According to r2SCAN, a Mo interstitial in diamond cubic Si (charge 0) (remark: such values missed their lab check; one k-point can split like atoms by about 0.3 eV; the frozen core may make Si's shifts 10 to 20% too large) has an initial-state Si 2p binding-energy shift from the perfect crystal (mean over 4 atoms 2.4 Å from the defect's centre) of 0.39 eV, an initial-state Si 2p binding-energy shift from the perfect crystal (mean over 3 atoms 2.7 Å from the defect's centre) of 0.06 eV, an initial-state Si 2p binding-energy shift from the perfect crystal (mean over 3 atoms 2.8 Å from the defect's centre) of 0.06 eV, an initial-state Si 2p binding-energy shift from the perfect crystal (mean over 5 atoms 4.5 Å from the defect's centre) of 0.02 eV and an initial-state Si 2p binding-energy shift from the perfect crystal (mean over 4 atoms 4.8 Å from the defect's centre) of 0.08 eV. According to r2SCAN, a threefold-coordinated Si atom with one dangling bond and three N neighbours, near the interface between Si3N4 and the polar faces of GaN (1.0 Å into the amorphous Si3N4 from interface 2, the N face, (000-1), of GaN against Si3N4, total charge 0, reaction: Si-H + NH3 → Si-NH2 + H2) (remark: one path at one site in one model; not checked against measurements) has an energy of the initial state relative to the neutral passivated site alone and NH3 in the gas of 0.19 eV, an energy of the transition state relative to the neutral passivated site alone and NH3 in the gas of 2.22 eV and an energy of the final state relative to the neutral passivated site alone and NH3 in the gas of 1.03 eV.